First-principles data

formula; symmetry; theory; calculated smallest direct gap [eV]
TlOCl; R-3m, rhombohedral; HSE; 1.84